Relaxed structures from a DFT study of the reaction H2Se(g) → SeH* + H* (dissociative adsorption; SeH goes to the Ga atom and H to the P atom) at two bonded surface atoms (bare Ga and bare P) on clean GaP(110)

They can include metastable forms, forms that only their symmetry keeps from distorting, and reference structures, such as a clean host or a free molecule. Many lattices were held, and may come from another functional. Learned potentials proposed many of the starting structures, and made any amorphous part.

A slab (30 Ga, 14 H, 30 P and 1 Se atoms), relaxed in r2SCAN+rVV10 with the first 24 atoms held:
75
Lattice="11.5332 0 0 0 10.8736 0 0 0 25" pbc="T T F"
H 1.922 3.625 6
H 5.767 3.625 6
H 9.611 3.625 6
H 1.922 9.062 6
H 5.767 9.062 6
H 9.611 9.062 6
H 0 0.534 6.114
H 3.844 0.534 6.114
H 7.689 0.534 6.114
H 0 5.97 6.114
H 3.844 5.97 6.114
H 7.689 5.97 6.114
P 0 1.359 7.282
P 3.844 1.359 7.282
P 7.689 1.359 7.282
Ga 1.922 2.718 7.282
Ga 5.767 2.718 7.282
Ga 9.611 2.718 7.282
P 0 6.796 7.282
P 3.844 6.796 7.282
P 7.689 6.796 7.282
Ga 1.922 8.155 7.282
Ga 5.767 8.155 7.282
Ga 9.611 8.155 7.282
P 1.923 4.012 9.219
P 5.767 4.007 9.219
P 9.612 4.012 9.218
Ga 0 5.371 9.178
Ga 3.848 5.368 9.174
Ga 7.687 5.369 9.176
P 1.922 9.45 9.217
P 9.612 9.449 9.217
P 5.768 9.454 9.214
Ga 0 10.811 9.18
Ga 3.844 10.812 9.181
Ga 7.692 10.812 9.181
P 0.001 1.273 11.128
P 3.844 1.274 11.128
P 7.692 1.277 11.125
Ga 1.923 2.643 11.117
Ga 5.768 2.641 11.122
Ga 9.613 2.644 11.117
P -0.001 6.71 11.126
P 3.846 6.719 11.113
P 7.69 6.715 11.118
Ga 1.92 8.079 11.111
Ga 5.77 8.086 11.109
Ga 9.612 8.082 11.114
P 1.928 4.02 13.05
P 5.774 4.002 13.035
P 9.61 4.016 13.049
P 1.93 9.459 13.036
P 5.772 9.48 13.028
P 9.603 9.46 13.04
Ga 0.001 5.372 13.103
Ga 3.866 5.368 13.068
Ga 7.679 5.374 13.088
Ga 3.847 10.84 13.126
Ga 11.532 10.813 13.111
Ga 7.69 10.853 13.129
Ga 5.801 7.743 14.541
Ga 1.928 2.26 14.57
Ga 9.605 2.263 14.577
Ga 1.883 7.724 14.561
Ga 9.62 7.715 14.56
Ga 5.77 2.453 14.796
P 3.856 6.619 15.101
P 7.692 6.575 15.149
P 0.001 1.13 15.161
P 3.852 1.145 15.159
P 7.684 1.147 15.17
P 11.527 6.558 15.174
H 4.788 5.078 16.251
Se 5.741 4.032 16.886
H 4.602 3.292 17.46

A slab (30 Ga, 14 H, 30 P and 1 Se atoms), relaxed in r2SCAN+rVV10 with the first 24 atoms held:
75
Lattice="11.5332 0 0 0 10.8736 0 0 0 25" pbc="T T F"
H 1.922 3.625 6
H 5.767 3.625 6
H 9.611 3.625 6
H 1.922 9.062 6
H 5.767 9.062 6
H 9.611 9.062 6
H 0 0.534 6.114
H 3.844 0.534 6.114
H 7.689 0.534 6.114
H 0 5.97 6.114
H 3.844 5.97 6.114
H 7.689 5.97 6.114
P 0 1.359 7.282
P 3.844 1.359 7.282
P 7.689 1.359 7.282
Ga 1.922 2.718 7.282
Ga 5.767 2.718 7.282
Ga 9.611 2.718 7.282
P 0 6.796 7.282
P 3.844 6.796 7.282
P 7.689 6.796 7.282
Ga 1.922 8.155 7.282
Ga 5.767 8.155 7.282
Ga 9.611 8.155 7.282
P 1.923 4.018 9.212
P 5.768 4.006 9.23
P 9.61 4.011 9.219
Ga 3.852 5.371 9.179
Ga 7.686 5.371 9.179
Ga 11.529 5.37 9.174
P 1.923 9.447 9.219
P 5.769 9.447 9.219
P 9.609 9.452 9.214
Ga -0.001 10.808 9.178
Ga 3.847 10.806 9.167
Ga 7.688 10.813 9.179
P 3.85 1.293 11.094
P 7.688 1.283 11.119
P 11.531 1.284 11.122
Ga 1.918 2.647 11.103
Ga 9.606 2.652 11.123
P 3.848 6.704 11.131
P 7.695 6.705 11.128
P 11.523 6.711 11.115
Ga 1.919 8.064 11.108
Ga 5.774 8.071 11.113
Ga 9.608 8.086 11.109
Ga 5.78 2.662 11.158
P 1.918 4.053 13.015
P 1.911 9.451 13.029
P 5.787 9.457 13.035
P 9.603 9.476 13.023
Ga 3.85 10.763 12.99
P 5.78 3.985 13.1
P 9.601 4.007 13.066
Ga 3.887 5.377 13.122
Ga 7.674 5.382 13.122
Ga 11.508 5.392 13.098
Ga 11.529 10.82 13.094
Ga 7.687 10.864 13.114
Ga 1.777 2.34 14.533
Ga 9.601 7.734 14.545
Ga 9.584 2.252 14.599
Ga 1.903 7.705 14.552
Ga 5.786 7.712 14.564
P 3.875 1.369 14.835
Ga 5.949 2.635 15.047
P 7.702 1.089 15.178
P 11.516 1.107 15.184
P 3.839 6.607 15.155
P 7.703 6.587 15.172
P 11.517 6.579 15.152
H 3.712 0.509 15.946
H 4.853 4.72 16.648
Se 5.818 3.716 17.137

A slab (30 Ga, 14 H, 30 P and 1 Se atoms), relaxed in r2SCAN+rVV10 with the first 24 atoms held:
75
Lattice="11.5332 0 0 0 10.8736 0 0 0 25" pbc="T T F"
H 1.922 3.625 6
H 5.767 3.625 6
H 9.611 3.625 6
H 1.922 9.062 6
H 5.767 9.062 6
H 9.611 9.062 6
H 0 0.534 6.114
H 3.844 0.534 6.114
H 7.689 0.534 6.114
H 0 5.97 6.114
H 3.844 5.97 6.114
H 7.689 5.97 6.114
P 0 1.359 7.282
P 3.844 1.359 7.282
P 7.689 1.359 7.282
Ga 1.922 2.718 7.282
Ga 5.767 2.718 7.282
Ga 9.611 2.718 7.282
P 0 6.796 7.282
P 3.844 6.796 7.282
P 7.689 6.796 7.282
Ga 1.922 8.155 7.282
Ga 5.767 8.155 7.282
Ga 9.611 8.155 7.282
P 1.923 4.013 9.219
P 5.766 4.008 9.219
P 9.611 4.013 9.219
Ga 0 5.371 9.179
Ga 3.847 5.37 9.175
Ga 7.685 5.369 9.175
P 1.921 9.45 9.216
P 9.612 9.45 9.216
P 5.766 9.454 9.214
Ga 0 10.811 9.179
Ga 3.843 10.812 9.181
Ga 7.69 10.812 9.18
P 0 1.278 11.124
P 3.844 1.278 11.125
P 7.69 1.278 11.124
Ga 1.923 2.646 11.117
Ga 5.767 2.644 11.123
Ga 9.61 2.646 11.117
P 0 6.71 11.127
P 3.845 6.717 11.116
P 7.688 6.717 11.116
Ga 1.921 8.08 11.111
Ga 5.767 8.088 11.109
Ga 9.613 8.081 11.111
P 5.766 3.995 13.042
P 1.928 9.466 13.029
P 5.766 9.484 13.025
P 9.604 9.467 13.03
P 1.925 4.016 13.054
P 9.607 4.017 13.053
Ga 0 5.372 13.107
Ga 3.861 5.366 13.076
Ga 7.672 5.367 13.076
Ga -0.001 10.819 13.105
Ga 3.844 10.853 13.127
Ga 7.687 10.853 13.127
Ga 5.768 7.746 14.532
Ga 1.929 2.258 14.577
Ga 9.601 2.257 14.576
Ga 1.889 7.735 14.554
Ga 9.647 7.734 14.554
Ga 5.764 2.447 14.812
P 3.84 6.612 15.113
P 7.696 6.612 15.114
P 3.847 1.138 15.169
P 7.683 1.139 15.169
P 11.531 1.127 15.157
P 0.001 6.565 15.174
H 4.717 4.923 16.344
H 6.817 4.917 16.347
Se 5.764 3.967 16.896

A slab (30 Ga, 14 H, 30 P and 1 Se atoms), relaxed in r2SCAN+rVV10 with the first 24 atoms held:
75
Lattice="11.5332 0 0 0 10.8736 0 0 0 25" pbc="T T F"
H 1.922 3.625 6
H 5.767 3.625 6
H 9.611 3.625 6
H 1.922 9.062 6
H 5.767 9.062 6
H 9.611 9.062 6
H 0 0.534 6.114
H 3.844 0.534 6.114
H 7.689 0.534 6.114
H 0 5.97 6.114
H 3.844 5.97 6.114
H 7.689 5.97 6.114
P 0 1.359 7.282
P 3.844 1.359 7.282
P 7.689 1.359 7.282
Ga 1.922 2.718 7.282
Ga 5.767 2.718 7.282
Ga 9.611 2.718 7.282
P 0 6.796 7.282
P 3.844 6.796 7.282
P 7.689 6.796 7.282
Ga 1.922 8.155 7.282
Ga 5.767 8.155 7.282
Ga 9.611 8.155 7.282
P 1.922 4.012 9.219
P 5.766 4.008 9.22
P 9.611 4.012 9.22
Ga -0.001 5.371 9.178
Ga 3.847 5.37 9.176
Ga 7.686 5.369 9.174
P 1.922 9.45 9.217
P 9.612 9.449 9.217
P 5.767 9.454 9.213
Ga 0 10.81 9.178
Ga 3.844 10.812 9.181
Ga 7.691 10.812 9.18
P 0.001 1.274 11.126
P 3.843 1.278 11.126
P 7.69 1.277 11.125
Ga 1.923 2.644 11.117
Ga 5.767 2.642 11.122
Ga 9.612 2.643 11.118
P 0.001 6.71 11.127
P 3.843 6.715 11.118
P 7.687 6.718 11.114
Ga 1.921 8.082 11.114
Ga 5.762 8.087 11.108
Ga 9.612 8.078 11.111
P 5.762 4 13.039
P 1.931 9.462 13.038
P 5.763 9.486 13.022
P 9.604 9.461 13.033
P 1.925 4.016 13.051
P 9.606 4.018 13.053
Ga 0 5.372 13.106
Ga 3.857 5.372 13.088
Ga 7.669 5.365 13.07
Ga 0.003 10.812 13.108
Ga 7.69 10.845 13.123
Ga 3.845 10.854 13.13
Ga 5.733 7.748 14.528
Ga 1.932 2.261 14.577
Ga 9.606 2.257 14.572
Ga 1.911 7.718 14.557
Ga 9.649 7.728 14.56
Ga 5.768 2.45 14.8
P 3.843 6.581 15.144
P 7.675 6.623 15.099
P 0.001 1.128 15.158
P 3.853 1.145 15.172
P 7.684 1.14 15.161
P 0.005 6.562 15.173
H 6.742 5.075 16.25
Se 5.796 4.03 16.89
H 6.937 3.293 17.464

A slab (30 Ga, 14 H, 30 P and 1 Se atoms), relaxed in r2SCAN+rVV10 with the first 24 atoms held:
75
Lattice="11.5332 0 0 0 10.8736 0 0 0 25" pbc="T T F"
H 1.922 3.625 6
H 5.767 3.625 6
H 9.611 3.625 6
H 1.922 9.062 6
H 5.767 9.062 6
H 9.611 9.062 6
H 0 0.534 6.114
H 3.844 0.534 6.114
H 7.689 0.534 6.114
H 0 5.97 6.114
H 3.844 5.97 6.114
H 7.689 5.97 6.114
P 0 1.359 7.282
P 3.844 1.359 7.282
P 7.689 1.359 7.282
Ga 1.922 2.718 7.282
Ga 5.767 2.718 7.282
Ga 9.611 2.718 7.282
P 0 6.796 7.282
P 3.844 6.796 7.282
P 7.689 6.796 7.282
Ga 1.922 8.155 7.282
Ga 5.767 8.155 7.282
Ga 9.611 8.155 7.282
P 1.922 4.012 9.218
P 5.766 4.009 9.217
P 9.61 4.013 9.218
Ga 0 5.371 9.178
Ga 3.845 5.37 9.176
Ga 7.685 5.37 9.176
P 9.611 9.45 9.216
P 1.921 9.45 9.216
P 5.766 9.452 9.216
Ga 3.844 10.81 9.18
Ga 7.689 10.81 9.179
Ga 11.532 10.809 9.178
P 3.843 1.274 11.127
P 7.688 1.274 11.125
P 11.531 1.273 11.125
Ga 1.921 2.641 11.113
Ga 5.765 2.641 11.115
Ga 9.609 2.642 11.113
P 0 6.711 11.124
P 3.844 6.715 11.118
P 7.688 6.717 11.118
Ga 1.921 8.081 11.111
Ga 5.765 8.086 11.113
Ga 9.612 8.079 11.11
P 1.921 4.019 13.042
P 5.764 4.009 13.024
P 9.605 4.019 13.043
P 1.927 9.463 13.035
P 5.764 9.47 13.04
P 9.603 9.454 13.036
Ga 3.852 5.374 13.09
Ga 7.673 5.374 13.086
Ga 11.53 5.375 13.103
Ga 3.846 10.841 13.127
Ga 7.688 10.832 13.117
Ga 11.53 10.81 13.106
Ga 1.902 7.716 14.549
Ga 1.922 2.268 14.565
Ga 9.607 2.262 14.56
Ga 5.752 7.719 14.551
Ga 9.614 7.708 14.555
Ga 5.773 2.426 14.74
P 3.829 6.58 15.144
P 7.678 6.577 15.142
P 7.686 1.141 15.154
P 11.531 1.13 15.156
P 3.849 1.157 15.165
P 11.528 6.566 15.163
Se 5.83 4.052 16.899
H 7.094 3.452 17.361
H 5.066 3.036 17.653
